Simulation summary

CCSD(T)//ωB97X-D3(BJ) gives the gas-phase reaction e + Ru(C2H4)(CO) → C2H4⁺ + Ru(CO) + 2e (remark: not checked against measurements; some of this molecule's thresholds have a large triples correction; a ground state's spin is unsure) a thermochemical threshold E_th(0 K) of 12.11 eV. B2GP-PLYP-D3(BJ)//ωB97X-D3(BJ) gives the gas-phase ion-pair formation e⁻ + SnH3Cl → SnH2Cl⁺ + H⁻ + e⁻ (remark: not checked against measurements) a thermochemical threshold E_th(0 K) of 10.38 eV. r2SCAN-D4//ωB97X-D3(BJ) predicts that SO2F⁻ formation through loss of neutral OH in DEA to gaseous FSO3H (parent molecule: fluorosulfonic acid) (remark: not checked against measurements) has a thermochemical threshold E_th(0 K) of 0.08 eV. B2GP-PLYP-D3(BJ)//ωB97X-D3(BJ) predicts that the gas-phase dissociative ionization e⁻ + Hf(OMe)4(AsH3) → Hf(OMe)3(AsH3) + OCH3⁺ (rearranged) + 2 e⁻ (remark: not checked against measurements) has a thermochemical threshold E_th(0 K) of 12.31 eV. B2GP-PLYP-D3(BJ)//ωB97X-D3(BJ) predicts that the gas-phase ion-pair formation e⁻ + GaMe2Br → GaMeBr⁺ + CH3⁻ + e⁻ (remark: not checked against measurements) has a thermochemical threshold E_th(0 K) of 9.99 eV. ωB97M-V//ωB97X-D3(BJ) predicts that the gas-phase dissociative ionization e⁻ + Mo(cod)(CO) → Mo(CO)⁺ + cod + 2 e⁻ (cod: 1,5-cyclooctadiene) (remark: not checked against measurements; far from the other functionals) has a thermochemical threshold E_th(0 K) of 8.80 eV. PBE0-D3(BJ)//ωB97X-D3(BJ) predicts that the gas-phase ion-pair formation e⁻ + RuOCl → RuO⁺ + Cl⁻ + e⁻ (remark: not checked against measurements; a ground state's spin is unsure) has a thermochemical threshold E_th(0 K) of 8.89 eV. PBE0-D3(BJ)//ωB97X-D3(BJ) gives the gas-phase ion-pair formation e⁻ + HfCp(NMe2)3 → Hf(NMe2)3⁺ + Cp⁻ + e⁻ (remark: not checked against measurements) a thermochemical threshold E_th(0 K) of 7.73 eV. PBE0-D3(BJ)//ωB97X-D3(BJ) gives dissociative ionization of gaseous CCl2BrI into CCl2Br + I⁺ + 2 e⁻ by electron impact a thermochemical threshold E_th(0 K) of 11.89 eV. ωB97M-V//ωB97X-D3(BJ) gives the gas-phase dissociative ionization e⁻ + GaBr3 → GaBr2⁺ + Br + 2 e⁻ (remark: not checked against measurements) a thermochemical threshold E_th(0 K) of 11.22 eV. B2GP-PLYP-D3(BJ)//ωB97X-D3(BJ) gives the gas-phase dissociative electron attachment e⁻ + MoCl5(NH2) → MoCl4(NH2) + Cl⁻ (remark: not checked against measurements) a thermochemical threshold E_th(0 K) of -2.05 eV. ωB97M-V//ωB97X-D3(BJ) predicts that the gas-phase ion-pair formation e⁻ + ZrCl(OEt) → ZrCl⁺ + OEt⁻ + e⁻ (remark: not checked against measurements; a ground state's spin is unsure) has a thermochemical threshold E_th(0 K) of 10.14 eV. CCSD(T)//ωB97X-D3(BJ) gives the gas-phase dissociative electron attachment e⁻ + BMe2(OH2) → BMe2⁻ + H2O (remark: not checked against measurements) a thermochemical threshold E_th(0 K) of 0.02 eV. PBE0-D3(BJ)//ωB97X-D3(BJ) predicts that Cl⁻ production by DEA to gas-phase SnClBr3 with SnBr3 as the neutral fragment (remark: not checked against measurements) has a thermochemical threshold E_th(0 K) of -0.12 eV. PBE0-D3(BJ)//ωB97X-D3(BJ) gives the gas-phase dissociative electron attachment e⁻ + GaMe2(StBu) → GaMe(StBu)⁻ + CH3 (remark: not checked against measurements) a thermochemical threshold E_th(0 K) of 1.50 eV. ωB97M-V//ωB97X-D3(BJ) predicts that the gas-phase dissociative ionization e⁻ + InH(OMe) → InH⁺ + OCH3 + 2 e⁻ (remark: not checked against measurements) has a thermochemical threshold E_th(0 K) of 9.78 eV.